Simulation summary

We ran r2SCAN+D3(BJ) on a neutral interstitial hydrogen atom in beryllium selenide (space group #129) (supercell of 64 atoms) and found that its net spin moment of the cell is 1 μB.
We ran DFT (PBEsol) on the (110) face of Ba2MgSO6 (space group #225) (film 11.0 angstroms in thickness) and found that its surface energy is 1.04 J/m2.